| crystal | system | method | result |
|---|---|---|---|
| aqueous [SbF5(OH)]⁻ | octahedral, singlet | ωB97M-V/SMD//B3LYP-D4 with 12 explicit outer waters | total intrinsic atomic orbital (IAO) charge on the outer waters -0.05 e |
| transition structure for formation of InHCl2 and SiHCl3 via gas-phase ligand exchange of InCl3 with SiH2Cl2 | on the singlet potential energy surface | ωB97X-D3(BJ) | absolute value of the imaginary frequency 107 cm-1; length of the extra indium-silicon bond connecting the two reaction partners 3.07 Å; MBO of the extra In–Si bond between the two reactants 0.15; sum of Hirshfeld charges on the atoms of the first reactant 0.05 e |